Computed values

We ran r2SCAN+D3(BJ) on chalcopyrite CuBSe2 (I-42d) (+0.5% biaxial strain in the (001) plane) and found that its static relative permittivity is 9.8.
We ran HSE06 on alpha-Ti (P63/mmc) (+2.4% biaxial strain in the (10-10) plane, other dimensions held) and found that its min. optical phonon freq. at Γ (imag. as negative) is -66.15 1/cm.
When LiSr2NS (P4/mmm) is calculated with PBEsol+D3, the incompressibility is 63 GPa.
When VMoSe3Te (P3m1, #156) is calculated with vdW-DF2, the computed E_g is 0.00 eV.
When CdIn2Se2Te2 (C2) is calculated with optB88-vdW, the conduction-band effective mass is 0.08 m₀.
When B3AlP2As2 (R3m, #160) is calculated with WC, the electronic DOS in a window of about ±0.2 eV centered on the Fermi energy is 0.134 states/eV per atom.
When ordered In0.2Ga0.8P (I-4, #82) is calculated with HSE06, the computed min. direct gap is 2.438 eV.
When K2Ba2BiSb (P-4m2, #115) ((100)-plane biaxial strain: -2.25%) is calculated with r2SCAN+D3(BJ)-ATM, the atomic volume is 45.8 Å³/atom.
We ran rVV10 on AsN2F5 (Immm, #71) and found that its incompressibility is 14 GPa.
When ScSi2NbO8 (I-4m2, #119) is calculated with PBEsol (remark: without LO-TO splitting), the maximum zone-center phonon frequency (no LO-TO splitting) is 1030 1/cm.
When PtRh3Cu2Al6 (I4mm, #107) is calculated with r2SCAN+SOC, the atomic volume is 13.3 Å³/atom.
We ran r²SCAN on KB3S5 (P1, #1) and found that its E_f is -0.77 eV/atom.
We ran PBEsol on WC-type zirconium monosulfide (P-6m2, #187) ((10-10)-plane biaxial strain: -2%) (remark: without LO-TO splitting) and found that its maximum zone-center phonon frequency (no LO-TO splitting) is 347 1/cm.
We ran PBEsol on wolframite-type magnesium tungsten oxide (P2/c, #13) and found that its arithmetic mean of the Voigt and Reuss shear moduli is 66.36 GPa, its Young's modulus (Voigt–Reuss–Hill average) is 172.7 GPa, its ν (Hill average) is 0.301, its longitudinal sound velocity v_l (polycrystalline) is 5.824 km/s and its polycrystalline shear wave velocity is 3.107 km/s.
We ran PBEsol on RbLiMg3O4 (Cm) (on the lattice of RbLiCd3O4) (remark: without LO-TO splitting) and found that its maximum zone-center phonon frequency (no LO-TO splitting) is 521 1/cm.
When TiGeO4 (I-4m2) is calculated with LAK, the computed E_g is 3.02 eV.
When Ca4AgAs (P2/m, #10) is calculated with rVV10, the electronic DOS in a window of about ±0.2 eV centered on the Fermi energy is 0.592 states/eV per atom, the arithmetic mean of the Voigt and Reuss shear moduli is 8.56 GPa, the Young's modulus (Voigt–Reuss–Hill average) is 22.81 GPa and the ν (Hill average) is 0.332.
We ran SCAN on Zn5STe4 (R3m) (remark: doubtful: it includes the strain energy of another functional's geometry) and found that its E_f is -0.52 eV/atom.
When ZrTaB4 (Immm, #71) is calculated with PBEsol, the electronic DOS in a window of about ±0.2 eV centered on the Fermi energy is 0.225 states/eV per atom, the arithmetic mean of the Voigt and Reuss shear moduli is 234.9 GPa, the Young's modulus (Voigt–Reuss–Hill average) is 552.5 GPa, the Drude ħω_p (rms average over x, y and z) is 7.181 eV, the ρ_0λ averaged over transport directions is 9.001 10⁻¹⁶ Ω m² and the ν (Hill average) is 0.176.
When YAgS2 (C2) is calculated with vdW-DF3-opt1, the atomic volume is 21.5 Å³/atom.
We ran vdW-DF-cx on Ga3AlAs2Bi2 (Cmm2, #35) and found that its computed E_g is 0.00 eV.
We ran vdW-DF-C09 on ScIr3Al2 (P4/mmm, #123) and found that its atomic volume is 14.4 Å³/atom.
When Ga2AlNP2 (I-4m2, #119) is calculated with SCAN0, the computed E_g is 2.41 eV.
When ordered LaIn0.5Al0.5 (Fm-3m, #225) is calculated with r²SCAN, the atomic volume is 29.5 Å³/atom.